Simulation summary

A tungsten dopant on a titanium site in tetragonal O3SrTi (total spin moment of 0 μB in the +2 charge state and 1 μB in the +1 charge state) was studied in HSE06 + one-dimensional multiphonon theory (remark: depends on the cell's size; may include a distortion of the host itself; other routes probably dominate; such values missed their lab check badly, and real capture can be far faster), where its electron capture cross section by direct multiphonon emission at room temperature for the defect in charge state +2 equals 8.5e-16 cm², its electron capture cross section by direct multiphonon emission at 150 K for the defect in charge state +2 equals 2.4e-16 cm², its electron capture cross section by direct multiphonon emission at 450 K for the defect in charge state +2 equals 1.8e-15 cm², its electron trapping coefficient at room temperature via direct multiphonon emission, trap charge state +2 prior to capture equals 9.8e-09 cm³/s and its thermal activation energy of σ_n near 300 K, electron capture at q = +2 equals 0.05 eV.
Within HISS + one-dimensional multiphonon theory with HSE06 coupling, a chlorine dopant on an oxygen site in corundum (Al2O3) (total spin moment of 1 μB in the 0 charge state and 0 μB in the -1 charge state) (remark: one charge is never the lowest (negative U); near or past the s-wave limit, so it only shows fast capture; such values missed their lab check badly, and real capture can be far faster) is found to have an electron capture cross section by direct multiphonon emission at room temperature for the defect in charge state 0 of 8.3e-14 cm².
A hydrogen–tin defect pair (H(i)–Sn(Ga)) in GaN (net magnetization 0 μB (q = +2), 1 μB (q = +1), metastable geometry for q = +2) was studied in r2SCAN + one-dimensional multiphonon theory with HSE06 coupling (remark: one charge is never the lowest (negative U); the pair isn't bound at some charges; one vibration describes it poorly; from an extrapolated curve; other routes probably dominate; such values missed their lab check badly, and real capture can be far faster), where its electron capture cross section by direct multiphonon emission at room temperature for the defect in charge state +2 equals 2.5e-17 cm².
A sulfur–germanium defect pair (S(Si)–Ge(Si)) in Si (total spin moment of 1 μB in the +1 charge state and 0 μB in the 0 charge state) was studied in HISS + one-dimensional multiphonon theory with HSE06 coupling (remark: other routes probably dominate; such values missed their lab check badly, and real capture can be far faster), where its electron capture cross section by direct multiphonon emission at room temperature for the defect in charge state +1 equals 6.7e-15 cm².
Within DD-r2SCAN + one-dimensional multiphonon theory with HSE06 coupling, a copper–lanthanum defect pair (Cu(i)–La(Hf)) in monoclinic HfO2 (total spin moment of 1 μB in the +1 charge state and 0 μB in the 0 charge state) (remark: one vibration describes it poorly; the host also self-traps holes; from an extrapolated curve; depends on where the coupling is taken; such values missed their lab check badly, and real capture can be far faster) is found to have a direct MPE hole capture cross section at room temperature (initial charge 0) of 3.6e-21 cm².
A silicon–aluminum defect pair (Si(C)–Al(Si)) in 4H-CSi (P6_3mc, hexagonal) (on the quasi-cubic site of C and the quasi-cubic site of Si, net spin 1 μB at charge 0 and 0 μB at charge -1) was studied in HSE06 + one-dimensional multiphonon theory (remark: the pair isn't bound at some charges; other routes probably dominate; such values missed their lab check badly, and real capture can be far faster), where its electron capture cross section by direct multiphonon emission at room temperature for the defect in charge state 0 equals 3.1e-22 cm², its electron capture cross section by direct multiphonon emission at 150 K for the defect in charge state 0 equals 1.5e-22 cm², its electron capture cross section by direct multiphonon emission at 450 K for the defect in charge state 0 equals 1e-21 cm², its electron trapping coefficient at room temperature via direct multiphonon emission, trap charge state 0 prior to capture equals 6.1e-15 cm³/s, its thermal activation energy of σ_n near 300 K, electron capture at q = 0 equals 0.06 eV and its direct MPE hole capture cross section at room temperature (initial charge -1) equals 1.7e-20 cm².
Within HSE06 + one-dimensional multiphonon theory, a magnesium dopant on a tin site in cassiterite (O2Sn) (total spin moment of 3 μB in the +1 charge state and 2 μB in the 0 charge state) (remark: the same atoms are lower as another defect; the spin is unsure; such values missed their lab check badly, and real capture can be far faster) is found to have a direct MPE hole capture cross section at room temperature (initial charge 0) of 5.2e-16 cm², a direct MPE hole capture cross section at 150 K (initial charge 0) of 2.5e-16 cm², a direct MPE hole capture cross section at 450 K (initial charge 0) of 8e-16 cm², a direct multiphonon rate coefficient for hole capture at room temperature into the defect with initial charge q = 0 of 5.1e-09 cm³/s and an apparent activation energy E_σ for hole capture at charge 0, from the cross-section near 300 K of 0.03 eV.
Sc on Hf's site next to interstitial H in HfZrO4 (Pc) (net spin 1 μB at charge +1 and 0 μB at charge 0, in a metastable form at charge +1) was studied in HSE06 + one-dimensional multiphonon theory (remark: the host also self-traps holes; such values missed their lab check badly, and real capture can be far faster), where its direct MPE hole capture cross section at room temperature (initial charge 0) equals 1.3e-15 cm², its direct MPE hole capture cross section at 150 K (initial charge 0) equals 7.3e-16 cm², its direct MPE hole capture cross section at 450 K (initial charge 0) equals 1.9e-15 cm², its direct multiphonon rate coefficient for hole capture at room temperature into the defect with initial charge q = 0 equals 9.8e-09 cm³/s and its apparent activation energy E_σ for hole capture at charge 0, from the cross-section near 300 K equals 0.03 eV.